| Formula | Space group | System | Method | Remark | Highest zone-center phonon [cm⁻¹] |
|---|---|---|---|---|---|
| BiCuSeO | P4/nmm, tetragonal | 7.5 GPa | LDA | without LO-TO splitting | 461 |